clean TiN(100), surface Ti atom (bonded to 5 N, and to N of the adsorbate; level with the adsorbate-free surface's top heavy atom) beside the adsorbed product of the step SiH3(NSi2H6) → SiH3* + NSi2H6*, adsorbed at an areal density of 0.86/nm²
functional: PBEsol ΔSCF on r2SCAN+rVV10 geometries
remark: its lab check passed, but had no case like this; the program warned about the relaxation's electronic state; the product may have lower forms
core-level Ti 2p3/2 binding-energy shift (relative to the substrate's own line): 0.12 eV

hydroxylated anatase TiO$_2$(001) surface (4.7 terminal OH/nm²), Ti atom (in C12H30N3Ti; bonded to 3 N, and to O of the surface) of the adsorbed product of the step O-H* + Ti(NEt2)4 → O-Ti(NEt2)3* + HNEt2, adsorbed at an areal density of 0.78/nm²
functional: r2SCAN ΔSCF on r2SCAN+rVV10 geometries
remark: not checked against measurements; the real surface's full reconstruction is left out; the product may have lower forms; less sure for a transition metal in a compound
core-level Ti 2p3/2 binding-energy shift (relative to Ti bonded to 4 N in gaseous Ti(NEt2)4): 0.40 eV
initial-state part of the Ti 2p3/2 shift (relative to Ti bonded to 4 N in gaseous Ti(NEt2)4): 1.11 eV
final-state (screening) part of the Ti 2p3/2 shift (relative to Ti bonded to 4 N in gaseous Ti(NEt2)4): -0.71 eV